## SiCl adlayer on the Si-terminated HfSi(210) surface (b < c < a), 1.07 nm² surface supercell
rev-vdW-DF2 results
remark: not checked against measurements; at best metastable in rev-vdW-DF2; lies above a mixture of thinner and denser layers in rev-vdW-DF2
average formation energy per adsorbate at a coverage of 7.5 nm⁻², relative to gas-phase SiH₄, HCl and H₂: -1.24 eV